DFT results

Formula; Symmetry; Case; Theory; Remark; Result
YZnGa5; P4/mmm; -; PBEsol; -; density of states N(E) averaged over approximately E_F ± 0.4 eV 0.344 states/eV per atom
spinel Mg2VO4; -; -; LDA; -; "density of states N(E) averaged over approximately E_F ± 0.4 eV 0.371 states/eV per atom; spin polarization near E_F 99.07 %; highest spin magnetic moment among all atomic sites 0.926 Bohr magnetons"
Bi2Te3-type In2Te3; -; Se dopant on an In site, 1 in 14; rVV10; -; density of states N(E) averaged over approximately E_F ± 0.4 eV 0.400 states/eV per atom
tetragonal Hf2Si; I4/mcm; -; r2SCAN+SOC; -; density of states N(E) averaged over approximately E_F ± 0.4 eV 0.400 states/eV per atom
tetragonal TaMoN; P4/nmm; -; HISS; -; density of states N(E) averaged over approximately E_F ± 0.4 eV 0.207 states/eV per atom
Ca3TlN; Pm-3m; Na substituting for Ca, 1 in 24; LDA; doubtful; density of states N(E) averaged over approximately E_F ± 0.4 eV 0.685 states/eV per atom
orthorhombic La2Zr2BiSb; Fmm2; -; HSEsol; -; density of states N(E) averaged over approximately E_F ± 0.4 eV 0.949 states/eV per atom
orthorhombic YCo2In; Pmma; Al dopant on an In site, 1 in 8; vdW-DF2; -; "density of states N(E) averaged over approximately E_F ± 0.4 eV 1.239 states/eV per atom; spin polarization near E_F -47.82 %; net spin magnetic moment per cell 18.03 Bohr magnetons; highest spin magnetic moment among all atomic sites 1.380 Bohr magnetons"